First-principles data

| Compound | System | Functional | Remark | Alloy formation energy referenced to the corresponding PbO and PbS sheets [meV/atom] |
|---|---|---|---|---|
| Pb4SO3 | sheet | MACE-MPA-0 (machine-learned potential) | doubtful: the cell and its end members may not have kept one structure | 70.51 |